compound & space group & theory & DOS near E$_{F}$ (about ±0.4 eV) [states/eV per atom] \\
\hline
Cd$_{2}$InSn & #11 & HSE06 & 0.384 \\